Calculated properties

Calculations on MoO2Cl2 adsorbed on a full inhibitor layer of dichlorodimethylsilane (bound by SiMe2Cl2 + H* → SiC2H6Cl* + HCl; 2.8 per nm²), less one molecule per cell, on a-SiO₂ with a surface OH coverage of 4.1 per nm² (surface cell area 1.45 nm², p = 10 Pa) with transition-state theory on r2SCAN+rVV10 (remark: not checked against measurements; one patch of a glass that a learned potential made; the slab has a lower form; with estimated vibrations) yield a log10(equilibrium coverage) of the molecularly adsorbed species at 400 °C, as a fraction of sites and with reactions neglected of -8.2.